{"formula": "SnCuNiY", "sg": "F-43m, #216", "xc": "r2SCAN", "energy of formation [eV/atom]": -0.41}
{"formula": "Sc3Zn4Ga2", "sg": "C2/m", "xc": "r2SCAN", "log moment slope with log volume": -0.83, "hydrostatic bulk modulus [GPa]": 87.2}
{"formula": "CaRb2H2F2", "sg": "I4/mmm, #139", "xc": "r2SCAN", "energy above hull [meV/atom]": 34, "cohesive energy [eV/atom]": 3.36, "density [g/cm³]": 3.03}
{"formula": "TaFe2Te3", "sg": "P21/m, #11", "xc": "HSE06", "computed band gap [eV]": 0.00}